ZnPb₂S₃ (Immm, orthorhombic) | MACE-MPA-0 (machine-learned potential) (remark: without LO-TO splitting) | highest zone-center phonon 228 cm-1
AlCoSi (P4/nmm, tetragonal) | SevenNet-l3i5 (machine-learned potential) | volume 13.4 Å³/atom
AgCu (I41/amd) | r2SCAN meta-GGA | resistivity times mean free path, ρλ (in the basal plane) 7.599 10⁻¹⁶ Ω m² | resistivity times mean free path, ρλ (along c) 7.523 10⁻¹⁶ Ω m²
ordered Mg₀.₅Cd₀.₅S₀.₅Te₀.₅ (R3m, rhombohedral), (0001) in-plane biaxial strain of +2%, no out-of-plane cell relaxation | GGA-PBEsol | calculated smallest direct gap 0.777 eV
Al₃Ga₃InP₇ (R3m, rhombohedral) | PET-OMAD-S (machine-learned potential) | elastic constant C44 35.26 GPa | Poisson's ratio (Hill average) 0.276 | Vickers hardness (empirical estimate) 6.176 GPa | longitudinal speed of sound in a polycrystal 6.134 km/s | transverse speed of sound in a polycrystal 3.412 km/s | elastic Debye temperature 410.1 K
ordered KSe₀.₂₅S₀.₇₅ (P3m1, trigonal) | GGA-PBEsol | static dielectric constant 7.0
ordered Mg₀.₂Cd₀.₈S (Imm2, orthorhombic) | GGA-PBEsol | electron effective mass 0.15 m_e
PdAgTa (Ama2, orthorhombic) | r2SCAN meta-GGA (remark: doubtful: the reference from which the result counts may be unsound) | energy of mixing from TaPd2 and TaAg2 in the Cmcm structure -16.05 meV/atom
ordered Si₀.₅Sn₀.₅ (P6̄m2, hexagonal), +0.8% (0001) biaxial strain | DFT-LDA | energy relative to the unstrained cell 1.414 meV/atom | mean in-plane stress, positive in tension 1.210 GPa
NiLa₂Ge₃ (Pmm2, orthorhombic) | r2SCAN meta-GGA | volume 22.3 Å³/atom
Mg₂Sb₂Se₃SI₂ (Cm, monoclinic) | r²SCAN+SOC | volume 27.7 Å³/atom
Sn₄Cu₃ (C2/m, monoclinic) | DFT-LDA | volume 18.9 Å³/atom